Computed values

compound  symmetry  method  DOS within ~0.2 eV of EF [states/eV per atom]
In3Ni2  Immm, #71  r2SCAN+rVV10  0.329